| Formula | Symmetry | System | Method | Remark | Result |
|---|---|---|---|---|---|
| TaPd5Al4 | P4/mmm, No. 123 | (110)-oriented surface, film thickness 8.4 Å | r2SCAN | - | mean distance to the closest neighbouring atom 2.574 angstrom; extent of the slab's atomic coordinates along the surface normal 6.495 angstrom; min. internuclear distance 2.458 angstrom |
| Ti3Al2 | R-3m | - | PBEsol | - | DOS within ~0.4 eV of E_F 0.945 states/eV per atom; spin polarisation in the vicinity of the Fermi level -0.40 %; highest spin moment of any atom 0.387 Bohr magnetons |
| Cd7S3SeTe3 | R3m | neutral Te vacancy (site 3 of 3), 42-atom cell, from the pure elements | MS-B86bl | doubtful: it includes the strain energy of another functional's geometry | energy of formation 2.0 eV |
| ZnTaNbN4 | Imma, No. 74 | - | SCAN0 | - | volume 12 A^3/atom |
| CaHgSn | P63mc, No. 186 | (10-10)-oriented surface, film thickness 4.2 Å | r2SCAN | - | DOS within ~0.2 eV of E_F 0.383 states/eV per atom |
| WCr2 | - | film with its surfaces parallel to the (10-10) planes, thickness: approx. 8 Å | HSE06 | - | E_vac − E_F 4.6 eV |
| Hf3TaSe8 | P2/m, No. 10 | - | r²SCAN+D3(BJ) | - | DOS within ~0.4 eV of E_F 0.273 states/eV per atom |
| Ta2Au | P-1, No. 2 | - | r2SCAN | - | DOS within ~0.4 eV of E_F 0.744 states/eV per atom |
| MoRu4Al3 | I4/mmm | Cu substituting for Ru, 1 in 16 | PBEsol | - | DOS within ~0.4 eV of E_F 0.371 states/eV per atom |
| Ir3Zn7 | C2/m, No. 12 | (100)-oriented surface, film thickness 13.3 Å | PBEsol | - | γ_surf 1.9 J m-2 |
| Bi2Sb3GaTe9 | Cm, No. 8 | two-dimensional crystal, layer number N = 1 | N12 | doubtful | electron affinity χ 4.4 eV |
| BaPdAlSi2 | I-4m2, No. 119 | La_Ba, 1 of 5 replaced | MACE-MPA-0 (machine-learned potential) | - | substitution energy -1.1 eV |
| Na3SbCo2O6 | C2/m | (010) surface, 9.1 Å film | BLYP | doubtful: it includes the strain energy of another functional's geometry | γ_surf 0.5 J m-2 |
| ordered Mg0.5Zn0.5S0.5Se0.5 | P63mc, No. 186 | (10-10)-oriented surface, film thickness 10.4 Å | HSE06 | - | electron affinity χ 3.4 eV |
| Ti5ZnGa2 | I4/mmm, No. 139 | (100)-oriented surface, film thickness 4.0 Å | r2SCAN | - | E_vac − E_F 3.9 eV |
| NbRh | Pmma, No. 51 | - | PBEsol | - | DOS within ~0.4 eV of E_F 0.878 states/eV per atom |
| ZnCd5Se3S3 | Pm | - | PBEsol | doubtful | average ε_∞ 7.660; static refractive index n(0) averaged over directions 2.768 |
| ordered Ga0.25Al0.75Sb | Amm2, No. 38 | Te_Sb (next to 4 Al), 1 of 16 replaced | PBEsol | - | substitution energy 0.4 eV |
| Pt4Cu3Al3 | P1, No. 1 | - | HISS | - | DOS within ~0.4 eV of E_F 0.290 states/eV per atom |
| Ag2Cr2SiS6 | C2/m, No. 12 | - | PBEsol | not the ground state | volume 19 A^3/atom |
| Ag5Cu2Al7 | P-6m2 | - | HSE06 | - | bulk modulus 98 GPa |
| Zr4RhGe | I422, No. 97 | Sn_Ge, 1 of 4 replaced | rev-vdW-DF2 | doubtful: it includes the strain energy of another functional's geometry | substitution energy 1.3 eV |
| thortveitite-type Y2Si2O7 | - | - | LDA | doubtful: it includes the strain energy of another functional's geometry | enthalpy of formation -3.6 eV/atom |
| Ta3Nb2Fe | Cmmm | (100) surface, 9.0 Å film | r²SCAN+rVV10 | doubtful: it includes the strain energy of another functional's geometry | γ_surf 2.6 J m-2 |
| In5AlN6 | P3m1, No. 156 | Vac_In⁰ (site 4 of 5), 36 atoms per supercell | PBEsol0 | doubtful | computed widest band gap in the vicinity of the Fermi level 0.913 eV; computed energy of the lowest unoccupied state relative to the highest occupied state 0.913 eV |
| Sc4PdIn3 | P4/mmm | (110) surface, 4.6 Å film | HSEsol | doubtful: it includes the strain energy of another functional's geometry | γ_surf 1.2 J m-2 |
| LaV2Si2C | P4/mmm, No. 123 | Al_Si, 1 of 8 replaced | r2SCAN | - | a 4.072 angstrom; cell length c 5.642 angstrom; avg. dopant–NN distance (5 neighbors) 2.604 angstrom; relative change in volume per atom 0.950 % |
| Nb3Mo3CoAl | R3, No. 146 | Fe_Co, 1 of 4 replaced | PBEsol | - | DOS within ~0.4 eV of E_F 1.026 states/eV per atom; spin polarisation in the vicinity of the Fermi level 5.32 %; total spin moment m_s of the cell 6.479 Bohr magnetons; highest spin moment of any atom 1.523 Bohr magnetons |
| Pt2Fe2NiSi2 | Cm, No. 8 | - | r2SCAN | - | DOS within ~0.4 eV of E_F 0.503 states/eV per atom; spin polarisation in the vicinity of the Fermi level -43.71 %; shear modulus (VRH average) 61.33 GPa; E_Hill 166.5 GPa; highest spin moment of any atom 2.780 Bohr magnetons; Voigt-Reuss-Hill Poisson ratio ν_VRH 0.358 |
| YScN2 | I41/amd, No. 141 | (110)-oriented surface, film thickness 9.9 Å | HSEsol | - | computed direct band gap 1.807 eV |
| Rb2NbCl6 | Fm-3m | (111) surface, 11.5 Å film | r2SCAN | - | E_vac − E_F 4.0 eV |
| Co7Cu | R-3m, No. 166 | Ga_Co (site 4 of 4), Ga doping level: 14.3% | PBEsol | - | DOS within ~0.4 eV of E_F 0.965 states/eV per atom; spin polarisation in the vicinity of the Fermi level -58.40 %; total spin moment m_s of the cell 9.462 Bohr magnetons; highest spin moment of any atom 1.698 Bohr magnetons |